We ran transition-state theory on rev-vdW-DF2//r2SCAN+rVV10 on the etch step (*Si)GeH(OH)2 + HF(g) + H2O(g) → *SiH + GeHF(OH)2(g) + H2O(g) (HF breaking the last Ge-Si back bond, with H2O as the proton's relay) on (111) surface of silicon with every outermost atom terminated by a single hydrogen atom (simulation cell of 1.15 nm²) (remark: r2SCAN+rVV10 missed its lab check on barriers) and found that its log₁₀[k(25 °C)/s⁻¹] for reaction from the adsorbed complex is -20.6, its log₁₀[k(250 °C)/s⁻¹] for reaction from the adsorbed complex is -6.2 and its log₁₀[k(600 °C)/s⁻¹] for reaction from the adsorbed complex is 1.4.

When the reaction O-Mo(NtBu)2(NMe2)* + H → O-Mo(NtBu)2* + HNMe2 (ligand's removal by a hydrogen atom; following O-H* + Mo(NtBu)2(NMe2)2 → O-Mo(NtBu)2(NMe2)* + HNMe2; the grafted Mo is bonded to one O of the surface) on α-cristobalite SiO2(101) with 4.9 single Si-OH groups per nm² (A = 1.63 nm² per surface cell) is calculated with transition-state theory on r2SCAN+rVV10 (remark: not checked against measurements; the surface has already gained unpaired spins), the lg(k/s⁻¹), adsorbed state → TS, at 100 °C is 8.7, the lg(k/s⁻¹), adsorbed state → TS, at 200 °C is 9.6, the lg(k/s⁻¹), adsorbed state → TS, at 300 °C is 10.2 and the lg(k/s⁻¹), adsorbed state → TS, at 400 °C is 10.7.

When the reaction AsH3(g) → AsH2* + H* (dissociative adsorption) at the two atoms of one dimer (bare Ge and bare Ge) on Si0.75Ge0.25 (001) 2x1, clean, fully strained to Si, in-plane strain −1.0% (A = 2.36 nm² per surface cell) is calculated with transition-state theory on rev-vdW-DF2//r2SCAN+rVV10 (remark: r2SCAN+rVV10 missed its lab check on barriers; one random arrangement of the alloy; the adsorbed state is at another site), the lg(k/s⁻¹), adsorbed state → TS, at 400 °C is 6.6, the lg(k/s⁻¹), adsorbed state → TS, at 600 °C is 8.0, the lg(k/s⁻¹), adsorbed state → TS, at 800 °C is 8.9 and the lg(k/s⁻¹), adsorbed state → TS, at 1000 °C is 9.5.

We ran transition-state theory on RPBE//r2SCAN+rVV10 on the reaction SiCl3* + H* → SiCl2* + HCl(g) (elimination from an adsorbed fragment; the group's Cl leaves with the other site's H, and its Si atom bonds to that site) at the two atoms of one dimer (Ge-SiCl3 and Ge-H) on 2×1-reconstructed Si(001), otherwise H-terminated (A = 2.36 nm² per surface cell) (remark: not checked against measurements) and found that its log10 of the rate constant in s⁻¹ at 400 °C is -3.4, its log10 of the rate constant in s⁻¹ at 600 °C is 0.7, its log10 of the rate constant in s⁻¹ at 800 °C is 3.2 and its log10 of the rate constant in s⁻¹ at 1000 °C is 5.0.